First-principles data

## triclinic AgP₁₅ (space group P-1)
r²SCAN+rVV10 results
mean atoms-in-molecules (AIM) basin volume for Ag: 22.0 Å³
mean atoms-in-molecules (AIM) basin volume for P: 20.2 Å³